First-principles data

At the r2SCAN+rVV10 level, KHgTlSe (F-43m, no. 216) shows an electron density of states mass of 2.3 m_e, an effective density of conduction states at 300 K of 8.9e+19 per cm³, a distance to the next conduction band of 1.26 eV, a hole mass of 1.3 m_e, a hole density of states mass of 4.6 m_e and an effective density of valence states at 300 K of 2.4e+20 per cm³.

At the DFT (r2SCAN) level, AgTa(AsO4)2 (P-3m1, no. 164) shows an electron density of states mass of 1.0 m_e, an effective density of conduction states at 300 K of 2.6e+19 per cm³, a distance to the next conduction band of 0.30 eV, a hole mass of 3.8 m_e, a hole density of states mass of 8.7 m_e and an effective density of valence states at 300 K of 6.5e+20 per cm³.